Calculated properties

formula & symmetry & system & theory & remark & result \\
\hline
RuSi & Pm$\bar{3}$m, #221 & Cu replacing Si & PBEsol & not checked against measurements & formation energy relative to that of Cu's most stable site (extreme Ru-rich limit, where a native defect costs no energy) 0.00 eV; formation energy relative to that of Cu's most stable site (extreme Si-rich limit, where a native defect costs no energy) 1.21 eV; formation energy relative to that of Cu's most stable site (chemical potentials midway between their two extremes) 0.00 eV \\
MoSi2 & I4/mmm & Cu on Mo's site & r2SCAN & not checked against measurements & formation energy relative to that of Cu's most stable site (extreme Mo-rich limit, where a native defect costs no energy) 5.62 eV; formation energy relative to that of Cu's most stable site (extreme Si-rich limit, where a native defect costs no energy) 0.00 eV; formation energy relative to that of Cu's most stable site (chemical potentials midway between their two extremes) 1.19 eV \\
Mo3Si & Pm-3n & Cu on Si's site & PBEsol & not checked against measurements & formation energy relative to that of Cu's most stable site (extreme Mo-rich limit, where a native defect costs no energy) 0.00 eV; formation energy relative to that of Cu's most stable site (extreme Si-rich limit, where a native defect costs no energy) 0.82 eV; formation energy relative to that of Cu's most stable site (chemical potentials midway between their two extremes) 0.00 eV \\
Ru2Al3 & I4/mmm & Cu on Al's site, the 2a Al site & r2SCAN & not checked against measurements & formation energy relative to that of Cu's most stable site (extreme Ru-rich limit, where a native defect costs no energy) 0.42 eV; formation energy relative to that of Cu's most stable site (extreme Al-rich limit, where a native defect costs no energy) 2.54 eV; formation energy relative to that of Cu's most stable site (chemical potentials midway between their two extremes) 0.76 eV \\
PtSi & Pnma, #62 & Cu replacing Pt & RPBE & not checked against measurements; the crystal distorts easily, so it may depend on the cell & formation energy relative to that of Cu's most stable site (extreme Pt-rich limit, where a native defect costs no energy) 0.81 eV; formation energy relative to that of Cu's most stable site (extreme Si-rich limit, where a native defect costs no energy) 0.00 eV; formation energy relative to that of Cu's most stable site (chemical potentials midway between their two extremes) 0.24 eV \\